DFT results

Crystal; Space group; Theory; Result
AgZn; Fd-3m, No. 227; DFT-r2SCAN; "DOS within ~0.2 eV of E_F 0.237 states/eV per atom; Fermi velocity averaged over the Fermi surface 14.77 10⁵ m/s"
RbTlMg2F6; P4/mmm, No. 123; PBE0@PBE; calculated direct band gap 6.619 eV